First-principles data

Within PBEsol on HSE06 geometries, an oxygen–tungsten defect pair (O_{i}–W_{Hf}) in HfZrO4 (HZO) (Pc) (polar o-phase, layer-ordered Hf/Zr (alternating (001) planes), q = -2, S = 1 state, quasi-C1 symmetry) is found to have a sum of Hf atomic spin populations of 0.04 electrons, a sum of O atomic spin populations of 0.47 electrons, a sum of W atomic spin populations of 1.40 electrons and a sum of Zr atomic spin populations of 0.09 electrons.
Within PBEsol on HSE06 geometries, a tungsten–silicon defect pair (W_{Hf}–Si_{Hf}) in monoclinic hafnium oxide (q = -2, S = 1, approximate C1 symmetry) (remark: may be spin-contaminated) is found to have a sum of Hf atomic spin populations of 0.10 electrons, a sum of O atomic spin populations of 0.36 electrons, a sum of Si atomic spin populations of -0.52 electrons and a sum of W atomic spin populations of 2.05 electrons.
Manganese incorporated on the hafnium sublattice (Mn_{Hf}) in hafnon (hafnium silicate) (defect charge -2, total spin 5/2, point symmetry close to D2d) was studied in r²SCAN on HSE06 geometries, where its sum of Hf atomic spin populations equals 0.01 electrons, its sum of Mn atomic spin populations equals 4.66 electrons, its sum of O atomic spin populations equals 0.31 electrons and its sum of Si atomic spin populations equals 0.02 electrons.